polar orthorhombic (Pca21) Hf0.5Zr0.5O2 with uncompensated vacancies on 4.69% of the O sites, stress-free, one quasi-random Hf16Zr16O61 cell, single domain, axis 1 the long one and 3 along the polarization as counted from fluorite | DFT (PBEsol) (remark: not checked against measurements) | piezoelectric constant d33: -4.9 pm/V | piezoelectric constant d31: -1.0 pm/V | piezoelectric constant d32: -2.0 pm/V | piezoelectric constant d15: -2.1 pm/V | piezoelectric constant d24: 8.4 pm/V | piezoelectric constant d33,f of a clamped film (along c): -6.06 pm/V
wurtzite Al0.75Sc0.25N with P on 4.17% of the anion sites, stress-free, one quasi-random Al36Sc12P2N46 cell, single domain | hybrid DFT (HSE06) (remark: the same calculation in r2SCAN+rVV10 missed its lab check) | piezoelectric constant d33: 11.8 pm/V | piezoelectric constant d31: -4.4 pm/V | piezoelectric constant d15: -2.4 pm/V | piezoelectric constant d33,f of a clamped film (along c): 7.82 pm/V
magnesium-doped wurtzite ZnO, 25% of cation sites, column-ordered along the c direction, Zn₃₆Mg₁₂O₄₈ supercell, zero stress, monodomain | DFT (PBEsol) (remark: the same calculation in r2SCAN+rVV10 missed its lab check) | piezoelectric constant d33: 13.4 pm/V | piezoelectric constant d31: -6.4 pm/V | piezoelectric constant d15: -12.3 pm/V | piezoelectric constant d33,f of a clamped film (along c): 6.67 pm/V
wurtzite AlN alloyed with In and Lu at 4.17% and 4.17% of the cation sites, respectively, zero stress, one Al₄₄In₂Lu₂N₄₈ special quasirandom structure (SQS), single-domain | r2SCAN+rVV10 (remark: this method missed its lab check) | piezoelectric constant d33: 6.1 pm/V | piezoelectric constant d31: -2.5 pm/V | piezoelectric constant d15: -2.9 pm/V | piezoelectric constant d33,f of a clamped film (along c): 4.45 pm/V